N12 predicts that the (0001) face of Ca3WN3 [P63/m] (12.5 Å thin film) has a N(E) within ~0.2 eV of EF of 0.329 states/eV per atom. GGA-PBEsol gives a slab cut parallel to the (001) plane of InVO4 (approx. thickness 7 Å, S instead of the outermost O) a N(E) within ~0.2 eV of EF of 0.360 states/eV per atom and a spin polarization ratio near the Fermi energy of 53.75 %. GGA-PBEsol gives the (11-20) face of Ta4C2N [R-3m] (7.8 Å thin film) a N(E) within ~0.2 eV of EF of 0.601 states/eV per atom. GGA-PBEsol predicts that the (001) surface of W3GaAl3Ge2 [C2] (20.0 Å film) has a N(E) within ~0.2 eV of EF of 0.428 states/eV per atom. PBEsol+SOC gives YbCr2Si2 [I4/mmm] (remark: 4f moments left out) a N(E) within ~0.2 eV of EF of 0.903 states/eV per atom, a largest single-site spin moment (m_max) of 0.212 Bohr magnetons and a maximum absolute site-resolved orbital moment m_orb of 0.006 Bohr magnetons. r²SCAN+SOC predicts that the (110) face of Cu8In [I4/mmm] (11.0 Å thin film) has a N(E) within ~0.2 eV of EF of 0.314 states/eV per atom. HSE06 predicts that Nb2AuC [R3m] has a N(E) within ~0.2 eV of EF of 0.568 states/eV per atom and a mean Fermi velocity ⟨vF⟩ of 4.762 10⁵ m/s. HISS gives the (100) face of AgCuSb [P4/nmm] (12.5 Å thin film) a N(E) within ~0.2 eV of EF of 0.273 states/eV per atom. GGA-PBEsol gives W3Mo2 [R-3m] a N(E) within ~0.2 eV of EF of 0.492 states/eV per atom. r²SCAN gives the (10-11) face of AlB2-type ZrB2 (10.8 Å thin film) a N(E) within ~0.2 eV of EF of 0.256 states/eV per atom. HSE12s gives Y2IrNi [Amm2] a N(E) within ~0.2 eV of EF of 0.530 states/eV per atom and a mean Fermi velocity ⟨vF⟩ of 4.477 10⁵ m/s. HSE12 gives the (110) surface of Rh2Sn [Pnma] (10.0 Å film) a N(E) within ~0.2 eV of EF of 0.377 states/eV per atom. LDA gives a (11-20) film of LaY4Al2 (about 8 Å thick (on the ordered crystal's own axes)) a N(E) within ~0.2 eV of EF of 1.287 states/eV per atom. optPBE-vdW predicts that the (0001) surface of Au [R-3m] (21.4 Å film) has a N(E) within ~0.2 eV of EF of 0.311 states/eV per atom. HSE06 predicts that PtAuAg2 [P-6m2] has a N(E) within ~0.2 eV of EF of 0.267 states/eV per atom and a mean Fermi velocity ⟨vF⟩ of 12.35 10⁵ m/s. vdW-DF3-opt2 gives the (110) face of ZrPd2In [P4/mmm] (7.2 Å thin film) a N(E) within ~0.2 eV of EF of 0.766 states/eV per atom.